Computed values

* V$_{6}$GeSb in Pm$\bar{3}$, No. 200, neutral Sb antisite on the Ge site, 32-atom host supercell, chemical potentials taken from the elemental phases: GGA-PBEsol defect formation enthalpy ΔH$_{f}$ 0.36 eV